- low-density non-crystalline InGaZnO4 (mass density 4.75 g/cm³), O atom (bonded to 3 In and 1 Zn; 3.85 Å from the defect) at an O vacancy holding two H (charge 0; as two H on metals; the missing O was bonded to 2 In and 1 Ga; nearest metals Ga at 1.7 Å, In at 2.0 Å, In at 2.4 Å, Ga at 3.3 Å and Zn at 3.8 Å): r²SCAN (remark: not checked against measurements; a learned potential made the glass; with the core hole its sign may differ) O 1s BE shift (initial state only) vs. mean O BE of the defect-free film 0.19 eV, initial-state oxygen 1s core-electron binding energy minus that of the same atom without the defect -0.35 eV